- tungsten triselenide in P4/ncc: TPSS calculated smallest direct gap 0.436 eV